{"compound": "ordered Rb0.5Na0.5HI2", "space_group": "I222", "method": "HISS", "electron effective mass [electron masses]": 0.33}
{"compound": "Zr6InZn", "space_group": "Pm-3", "method": "rSCAN", "volume [Å³ per atom]": 21.5}